Calculated properties

According to DD-PBE0 on HSE06 geometries, Au on Ga's site in zinc-blende GaAs in F-43m (charge +1, spin 3/2, about C3v symmetry, nucleus: As with 3 Ga at 2.46 to 2.47 Å and 1 Au at 2.53 Å, 2.53 Å from the atom with the most spin) (remark: the ground state is unsure; the isotropic part lacks core polarization) has a Fermi contact hyperfine constant of ⁷⁵As of 34.6 MHz and a ⁷⁵As dipolar hyperfine coupling A_dip (A∥ = A_iso + 2A_dip) of 30.6 MHz.